Calculated properties

amorphous Si3N4 with NH2 and NH surface densities of 4.3 and 4.3 nm⁻², etch step (*N)2SiF2 + HCl(g) → (*N)SiClF2 + *NH (HCl breaking the Si-N back bond; once the site has reacted with 1 HF), cleavage of the 1.71 Å bond of the Si initially coordinated by F at 1.59 and 1.60 Å and N at 1.71 and 1.73 Å, cell area 1.16 nm²
functional: HSE06-D3(BJ)//r²SCAN+rVV10
remark: one patch of a glass that a learned potential made; one site of one small amorphous model; the saddle covers only a later part of the step; the saddle may be that of another motion; the surface is metastable, as it has a lower form
calculated electronic band gap of the thin slab in the transition structure, with surface states included: 4.84 eV

(101) face of α-cristobalite (SiO2) bearing 4.9 single silanols (≡Si–OH) per square nanometre, reaction O-H* + SiMe(OMe)3 + H2O → O-SiMe(OMe)2* + MeOH + H2O (first ligand exchange), computational cell spanning 1.63 nm^2
functional: HSE06-D3(BJ)//r²SCAN+rVV10
calculated thin-slab band gap including surface states before the reaction: 7.75 eV
pre-reaction HOMO level of the slab relative to E_vac: -9.20 eV
slab ε_LUMO referenced to the vacuum level (before reaction): -1.44 eV
calculated thin-slab band gap with surface states for the activated complex: 5.81 eV
calculated thin-slab band gap including surface states after the reaction and removal of any gaseous product: 6.78 eV
position of the slab's highest filled level on the vacuum scale following the reaction and release of any volatile product: -7.94 eV

H-covered Ge(110) with one adatom bound to each topmost Ge, etch step (*Ge)(*GeH)2Ge• + CF3I(g) → (*Ge)(*GeH)2GeI + CF3(g) (the dangling bond taking I from CF3I), lateral cell size: 1.36 nm²
functional: HSE06-D3(BJ)//r²SCAN+rVV10
remark: its k-points omit Γ, so the gap may be too wide
calculated band gap of the thin slab before the reaction step, including surface states: 1.15 eV
E_HOMO (slab, before reaction, vs. vacuum): -5.03 eV
position of the slab's lowest empty level prior to reaction, with the vacuum level set to zero: -3.88 eV
calculated thin-slab band gap including surface states after the reaction step and removal of any gaseous product: 2.41 eV
highest occupied eigenvalue of the reacted slab, referenced to the vacuum level, with no gas-phase products present: -5.38 eV
lowest unoccupied energy level of the slab relative to vacuum after the reaction step and removal of any gaseous product: -2.97 eV

clean AlAs(001) c(4×4)β, reaction InCl(g) → InCl* (adsorption of a growth species), computational cell spanning 1.28 nm^2
functional: HSE06-D3(BJ)//r²SCAN+rVV10
remark: a bond of the slab itself opens; its k-points omit Γ, so the gap may be too wide
calculated slab gap (with surface states) before adsorption: 1.63 eV
highest occupied level of the slab before adsorption, relative to vacuum: -5.55 eV
LUMO level of the slab before adsorption (vacuum level = 0): -3.92 eV
calculated gap between the highest occupied and lowest unoccupied levels of the slab with the molecule adsorbed: 0.93 eV
top of the occupied states of the slab with the molecule adsorbed, relative to vacuum: -5.40 eV
E_LUMO of the slab after adsorption, referenced to the vacuum level: -4.47 eV